When Sc6ZrTa [Pmm2, No. 25] is calculated with AM05 (remark: doubtful: it includes the strain energy of another functional's geometry), the formation energy is 0.09 eV/atom.
When NbMoCu2Al4 [C2, No. 5] is calculated with DFT (LDA) (remark: doubtful: it includes the strain energy of another functional's geometry), the formation energy is -0.16 eV/atom.
When ZrRuSi [P21/m] is calculated with r2SCAN+SOC (remark: doubtful: it includes the strain energy of another functional's geometry), the formation energy is -0.94 eV/atom.
When CaLaY2Te4 [Imma] (Imma order with 46% unlike pairs) is calculated with optB86b-vdW (remark: doubtful: it includes the strain energy of another functional's geometry), the formation energy is -1.51 eV/atom.
When SbPSe [P4/nmm, No. 129] is calculated with r2SCAN+D3(BJ), the formation energy is 0.19 eV/atom.
We ran SevenNet-l3i5 (machine-learned potential) on CsMg2Cu2As3 [Pmmm, No. 47] and found that its formation energy is -0.31 eV/atom.
When YSc2InP [P4/mmm, No. 123] is calculated with DFT-PBEsol, the formation energy is -0.77 eV/atom.
When L12 SnNi3 [Pm-3m] is calculated with DFT (LDA), the formation energy is -0.24 eV/atom. When SnNi3 (LT, P63/mmc) is measured, the formation enthalpy is -93.8 kJ/mol (298 K).
When SrYFe2O5 [P4/mmm, No. 123] is calculated with LAK (remark: doubtful: it includes the strain energy of another functional's geometry), the formation energy is -2.61 eV/atom.
When TiHfTaSe6 [P3m1, No. 156] is calculated with DFT-r2SCAN (remark: doubtful: it includes the strain energy of another functional's geometry), the formation energy is -1.23 eV/atom.
We ran DFT-PBEsol on Al2VCr2N5 [R3m, No. 160] (remark: doubtful) and found that its formation energy is -0.98 eV/atom.
We ran DFT-r2SCAN on Mg2Y2MnS6 [C2/m, No. 12] and found that its formation energy is -1.88 eV/atom.
When Li2NaTaSe2S2 [Fmm2, No. 42] is calculated with DFT-r2SCAN, the formation energy is -1.27 eV/atom.
When Y2Ge2O7 [C2/c, No. 15] is calculated with DFT-r2SCAN, the formation energy is -2.88 eV/atom.
We ran DFT-HSE06 on Pt2NiAl3 [P-4m2, No. 115] (remark: doubtful: it includes the strain energy of another functional's geometry) and found that its formation energy is -0.73 eV/atom.
When InGa6As7 [R3, No. 146] is calculated with DFT-HSE06, the formation energy is -0.44 eV/atom.
When RbCuZnS2 [Cmme, No. 67] is calculated with PET-OMAD-S (machine-learned potential), the formation energy is -0.77 eV/atom.
We ran PET-OMat-S (machine-learned potential) on YSc2BN4 [Pmmm, No. 47] and found that its formation energy is -0.91 eV/atom.
We ran SCAN on Sc6S2OSe6 [Imm2, No. 44] (remark: doubtful: it includes the strain energy of another functional's geometry) and found that its formation energy is -1.85 eV/atom.
When ZrRhAgSn [F-43m, No. 216] is calculated with MACE-MPA-0 (machine-learned potential), the formation energy is -0.42 eV/atom.
When Zr4C [Pm-3m, No. 221] is calculated with RPA@r2SCAN, the formation energy is -0.29 eV/atom.
When MnIr2 [C2/m, No. 12] is calculated with AM05 (remark: not the ground state; doubtful: it includes the strain energy of another functional's geometry), the formation energy is -0.15 eV/atom.
We ran SOGGA on Pb2GeTe3 [Immm] and found that its formation energy is -0.24 eV/atom.
We ran MS-PBEl on HfCrNb2C4 [C2/m, No. 12] (ferromagnetic) (remark: doubtful: it includes the strain energy of another functional's geometry) and found that its formation energy is -0.45 eV/atom.